DFT results

Compound; Symmetry; Theory; Modulus of rigidity [GPa]; Modulus of elasticity in tension [GPa]; observed
LaLiGe; P-62m, #189; r²SCAN; 35; 86; -
CsCl-type GaNi; -; r²SCAN; 50.5; 138; -
Be7Ir2Ta3; R-3m, #166; GGA-PBE; 55.2; 150; -
Ru2MnSb; Fm-3m; r²SCAN; 107; 274; -
calcium lanthanum sulfide; I-42d, #122; r²SCAN; 35; 91; CaLa2S4 (phase not stated): Young's modulus = 96 GPa (described as glass-ceramic)
Os2HoB2; Fddd, #70; GGA-PBE; 53; 146; -
scheelite cerium vanadate; -; r²SCAN; 51; 135; -
ZrMgN2; P3m1, #156; r²SCAN; 74; 194; -
C15 yttrium dialuminide; -; r²SCAN; 68.5; 162; -
Bi2Ag3Cs3; R-3m, #166; r²SCAN+rVV10; 7; 20; -
AcAg2KTe4; I4mm, #107; r²SCAN+rVV10; 13; 34; -
CrAlO3; R3c, #161; GGA-PBE; 125; 314; -
HgTlF2; P-1, #2; r²SCAN+rVV10; 10.1; 27.4; -
SnPdZr; F-43m, #216; r²SCAN; 62; 160; -
disilicon dinitride oxide; Cmc21, #36; GGA-PBE; 94; 227; shear modulus = 100 GPa (ceramic, 99.6% dense), Young's modulus = 222 GPa (ceramic, hot pressed with 5 wt% MgO, 99% dense)
MnRb2Te2; Ibam, #72; r²SCAN+rVV10; 7; 19; -